product complex of the gas-phase ligand exchange Rh(Me-amd)(CO)2 + Zn(C2H5)2 → Rh(C2H5)(CO)2 + Zn(Me-amd)(C2H5), singlet; Me-amd: N,N'-dimethylacetamidinate / ωB97X-D3(BJ) / distance between the Rh and N atoms whose bond is broken in the reaction: 2.09 Å / Rh-N Mayer bond order (bond broken by the reaction): 0.38 / distance between the Zn and C atoms whose bond is broken in the reaction: 2.68 Å / Zn-C Mayer bond order (bond broken by the reaction): 0.12 / distance between the Rh and C atoms that become bonded in the reaction: 2.11 Å / Rh-C MBO (bond formed on reaction): 0.79